Computed values

Calculations on ZrSe (space group P63/mmc) with PBEsol (remark: without LO-TO splitting) yield a highest zone-center phonon of 229 cm⁻¹. With AM05, we obtain for H4CoO2BrCl (space group Cm) (no spin) (remark: doubtful: it includes the strain energy of another functional's geometry) an energy relative to the ferromagnetic start of 479.0 meV per Co atom. With PBE+D3, we obtain for orthorhombic AgCuHgI4 (space group P222) a lowest optical phonon at the zone centre (negative if imaginary) of -75.78 cm⁻¹. Calculations on wurtzite SnC (space group P63mc) with WC yield a volume of 15.9 Å³ per atom. With PBEsol, we obtain for orthorhombic TiWO5 (space group Amm2) (under uniaxial strain of +4.5% in the [001] direction) (remark: doubtful) a density of states within about 0.2 eV of the Fermi level of 0.090 states/eV per atom. With PBEsol, we obtain for berlinite (AlPO4) (space group P3221) (-4.5% uniaxial strain along [11-20]) a mean transverse strain of 0.601 %. Calculations on trigonal WMoN2 (space group P-3m1) (-0.5% equibiaxial strain in (0001)) with PBE yield a density of states within about 0.2 eV of the Fermi level of 0.450 states/eV per atom, a mean Fermi velocity of 7.228 10⁵ m/s, an energy relative to the unstrained cell of 1.090 meV/atom and a mean in-plane stress, positive in tension of -3.377 GPa. With PBE, we obtain for E-phase TiNiSi a largest spin moment on one atom of 0.000 μB. Calculations on L10 FePt (space group P4/mmm) with SevenNet-l3i5 (machine-learned potential) yield a lowest optical phonon at the zone centre (negative if imaginary) of 127.8 cm⁻¹. With PBE, we obtain for Ag2MnSn (space group Fm-3m) (on the lattice of Ni2MnSn) a magnetic moment of 0.91 μB per atom. With PBEsol, we obtain for tetragonal TiMoRu2 (space group P4/mmm) a formation energy of -0.27 eV per atom. With HSE06@PBE, we obtain for cubic Sr2ZrSnO6 (space group Fm-3m) a calculated band gap of 5.99 eV.